Simulation summary

Ga4AlBN4Sb2 (Cm) by optB88-vdW -> density of states N(E) averaged over approximately E_F ± 0.4 eV 0.235 states/eV per atom
hafnium niobium chromium nitride (HfNb2Cr2N5) (R3m), Co_Cr (site 1 of 2), site fraction 1/8 by DFT (r2SCAN) (remark: doubtful: the cells may differ in a second way, such as a distortion that only some of them made, so their differences needn't come from the stated change) -> density of states N(E) averaged over approximately E_F ± 0.4 eV 0.303 states/eV per atom, spin polarisation of the electronic states near the Fermi level 11.57 %, total magnetization of the cell 19.32 Bohr magnetons
Sr-Ca-Ni-Sn compound SrCaNi4Sn2 (P-6m2), Zn_Sn, x_Zn = 25% by DFT (PBEsol) -> density of states N(E) averaged over approximately E_F ± 0.4 eV 0.643 states/eV per atom
Ta-V-Al compound TaVAl6 (P4/mmm), Ge_Al (next to 8 Al and 4 V), x_Ge = 16.7% by DFT-LDA -> density of states N(E) averaged over approximately E_F ± 0.4 eV 0.474 states/eV per atom
Co3NiP4 (Pm), neutral Ni vacancy, 32-atom cell by r2SCAN+rVV10 -> density of states N(E) averaged over approximately E_F ± 0.4 eV 0.472 states/eV per atom
Mn-Fe-Pd-Ni compound MnFe2Pd4Ni5 (P4mm), Ni_Fe^{0} (next to 4 Ni and 8 Pd), periodic cell with 48 atoms by DFT (PBEsol) -> density of states N(E) averaged over approximately E_F ± 0.4 eV 0.926 states/eV per atom, spin polarisation of the electronic states near the Fermi level -36.63 %, total magnetization of the cell 53.61 Bohr magnetons, maximum local spin moment 3.499 Bohr magnetons
Nb-V-Au compound Nb2VAu (P4/mmm), Ta_Nb, x_Ta = 12.5% by DFT (r2SCAN) -> density of states N(E) averaged over approximately E_F ± 0.4 eV 0.902 states/eV per atom
β-NbPt3, Bi_Nb (site 2 of 2), site fraction 1/8 by r2SCAN+SOC -> density of states N(E) averaged over approximately E_F ± 0.4 eV 0.507 states/eV per atom
Ta3Nb2C2N3 (P3m1) by HSEsol -> density of states N(E) averaged over approximately E_F ± 0.4 eV 0.346 states/eV per atom
calcium platinum palladium boride (Ca3Pt6PdB2) (C2/m), Al_Pt, site fraction 1/18 by hybrid DFT (HSE06) -> density of states N(E) averaged over approximately E_F ± 0.4 eV 0.234 states/eV per atom
Mg-La-Pt-Pd compound Mg4La2PtPd (Amm2), Y_La (next to 10 Mg and 3 Pd), site fraction 1/6 by hybrid DFT (HSE06) -> density of states N(E) averaged over approximately E_F ± 0.4 eV 0.457 states/eV per atom
Pd-In-Sn compound Pd6In5Sn3 (Cm) by DFT (r2SCAN) -> density of states N(E) averaged over approximately E_F ± 0.4 eV 0.367 states/eV per atom, mixing energy relative to Pd3In4 and Pd3Sn4 in the C2/m structure -12.63 meV atom⁻¹
Ba-Mg-In-Ga compound BaMgIn2Ga2 (P-3m1) by DFT (r2SCAN) -> density of states N(E) averaged over approximately E_F ± 0.4 eV 0.465 states/eV per atom
Nb-Ni-Al compound NbNi4Al (F-43m) by DFT (r2SCAN) -> density of states N(E) averaged over approximately E_F ± 0.4 eV 0.862 states/eV per atom
copper rhodium germanide (CuRhGe) (P-62m) by AM05 -> density of states N(E) averaged over approximately E_F ± 0.4 eV 0.280 states/eV per atom
Y-Pt-Ag compound YPtAg (P21/m) by DFT-LDA -> density of states N(E) averaged over approximately E_F ± 0.4 eV 0.468 states/eV per atom